Computed values

Within r2SCAN with HSE06 band edges + a polaron self-interaction correction, O-site H in orthorhombic ordered Hf0.5Zr0.5O2 (Cmmm) (Wyckoff site 4g with 1 Hf and 2 Zr neighbors at an average distance of 2.10 Å) (remark: the carriers may be the host's own; such peaks were too low in GaN; this method missed its lab check on levels) is found to have a luminescence band maximum for radiative capture of a hole by the defect with charge 0 of 3.54 eV.
O-site As in C-type yttrium oxide was studied in r2SCAN with HSE06 band edges (remark: such peaks were too low in GaN; this method missed its lab check on levels), where its luminescence band maximum for radiative capture of a hole by the defect with charge -1 equals 2.41 eV.
Within r2SCAN+rVV10 with HSE06 band edges, C at an interstitial site in rhombohedral bismuth telluride (R-3m) (remark: a lower state may be missing; such peaks were too low in GaN; this method missed its lab check on levels) is found to have an emission peak energy for radiative electron capture in charge state -1 of 0.35 eV.
Zn-site Ir in rhombohedral ZnInGaO4 (indium gallium zinc oxide) (R3m) was studied in r2SCAN with HSE06 band edges (remark: an unsure finite-size correction; such peaks were too low in GaN), where its emission peak energy for radiative electron capture in charge state +3 equals 0.69 eV.
Within r2SCAN with HSE06 band edges, interstitial Ar in C (Fd-3m) (remark: the carriers may be the host's own; a lower state may be missing; such peaks were too low in GaN) is found to have an emission peak energy for radiative electron capture in charge state +1 of 3.55 eV.
Co at an interstitial site in 2H-molybdenum disulfide (P63/mmc) was studied in r2SCAN+rVV10 with HSE06 band edges (remark: a lower state may be missing; such peaks were too low in GaN), where its luminescence band maximum for radiative capture of a hole by the defect with charge -1 equals 0.78 eV.
Ag on Zr's site in ZrO2 (Pca21) was studied in r2SCAN with HSE06 band edges (remark: such peaks were too low in GaN), where its luminescence band maximum for radiative capture of a hole by the defect with charge -3 equals 2.00 eV.
Within r2SCAN with HSE06 band edges, interstitial W in anatase TiO2 (I41/amd) (remark: a lower state may be missing; an unsure finite-size correction; a charge may not be stable; such peaks were too low in GaN) is found to have a luminescence band maximum for radiative capture of a hole by the defect with charge +5 of 1.28 eV.
Within r2SCAN with HSE06 band edges, C-site Ga in 3C-silicon carbide (F-43m) (remark: such peaks were too low in GaN; this method missed its lab check on levels) is found to have a luminescence band maximum for radiative capture of a hole by the defect with charge -1 of 1.47 eV.
Al-site Gd in alpha-alumina (R-3c) was studied in r2SCAN with HSE06 band edges + a polaron self-interaction correction (remark: such peaks were too low in GaN), where its emission peak energy for radiative electron capture in charge state +1 equals 5.24 eV.
Pd at an interstitial site in alpha-quartz silica (P3221) was studied in r2SCAN with HSE06 band edges (remark: a lower state may be missing; such peaks were too low in GaN), where its luminescence band maximum for radiative capture of a hole by the defect with charge 0 equals 2.62 eV.
Within r2SCAN with HSE06 band edges + a polaron self-interaction correction, Ga-site Ba in β-gallium oxide (Wyckoff position 4i, 4-fold coordinated by O, average bond length 1.85 Å) (remark: such peaks were too low in GaN; this method missed its lab check on levels) is found to have an emission peak energy for radiative electron capture in charge state 0 of 1.14 eV.
Within r2SCAN with HSE06 band edges, Mo on Hf's site in HfO2 (Pca21) (remark: such peaks were too low in GaN) is found to have an emission peak energy for radiative electron capture in charge state +1 of 2.54 eV.
B-site Sb in h-boron nitride was studied in r2SCAN+rVV10 with HSE06 band edges (remark: such peaks were too low in GaN), where its luminescence band maximum for radiative capture of a hole by the defect with charge -2 equals 3.63 eV.
Interstitial Fe in GeAsSe (Pnna) was studied in r2SCAN+rVV10 with HSE06 band edges (remark: a lower state may be missing; such peaks were too low in GaN), where its emission peak energy for radiative electron capture in charge state +2 equals 1.42 eV.
H on Te's site in alpha-As2Te3 (C2/m) (on the 4i site with 3 As neighbours at a mean 2.80 Å) was studied in r2SCAN+rVV10 with HSE06 band edges (remark: a lower state may be missing; such peaks were too low in GaN; this method missed its lab check on levels), where its luminescence band maximum for radiative capture of a hole by the defect with charge -1 equals 0.37 eV.